Simulation summary

PBE0-D3(BJ) run on gas-phase reaction ReCp(CO)2(NCMe) → ReCp(CO)2 + MeCN, NCMe: acetonitrile finished: Re-N distance to the leaving ligand in the reactant = 2.013 Å, total Wiberg-Mayer bond order to the leaving ligand = 0.61, relaxed force constant of the bond that breaks = 236 N/m, Bader charge on the leaving ligand in the reactant = -0.10 e, electronic dissociation energy to unrelaxed fragments = 199 kJ/mol